Computed values

Formula; Symmetry; Theory; Remark; Highest-frequency Γ mode without LO–TO splitting [1/cm]
orthorhombic Fe₂Co₃Pt₂Ni intermetallic; Amm2; PET-OMat-S (machine-learned potential); without LO-TO splitting; 296
tetragonal ordered MnGe₀.₅Sn₀.₅; P4/mmm; GGA-PBEsol; "not the ground state; without LO-TO splitting"; 216